Calculated properties

Within GGA-PBEsol, neutral antisite Te on the Se sublattice (Te_Se) in Ge4SSeTe2 in Pm, no. 6 (under -1.5% of biaxial strain in the (010) plane (on the ordered crystal's own axes), 32-atom cell) is found to have a calculated energy separation between the highest filled and lowest empty states of 0.103 eV. Within GLLB-SC, a nanosheet of ZrGeTe4 in Cmc21, no. 36 (1 layer) is found to have a hole conductivity effective mass (directional harmonic mean) of 0.200 m0. The (100) surface of Ni2CuSn in Ama2, no. 40 (6.4 Å film) was studied in GGA-PBEsol, where its work function equals 4.7 eV. Within GGA-PBE, the (10-10) surface of D019 NbCo3 (9.0 Å film) is found to have a work function of 4.2 eV.